DD-RSH-CAM predicts that Bi3NbO7 in C2221 (+1.6% biaxial strain parallel to (010)) has a calculated Eg of 3.37 eV.